Hf2PdAl3 [R-3m, No. 166]
functional: PBE
DOS near EF (about ±0.4 eV): 0.788 states/eV per atom

PbCd5S5Te [Cm, No. 8]
functional: PBEsol
remark: doubtful
hole effective mass mh* harmonically averaged over directions: 0.695 m₀

(110)-oriented full-Heusler Ni2MnSn surface, 8.6 Å thick film
functional: LDA
remark: doubtful: it includes the strain energy of another functional's geometry
specific surface energy: 1.86 J/m²

Ni3Pd, (111) film, about 8 Å thick, with Au for the outermost Ni
functional: PBE
DOS near EF (about ±0.2 eV): 1.210 states/eV per atom
near-EF spin polarization: -73.76 %
maximum site-projected spin moment: 0.730 μB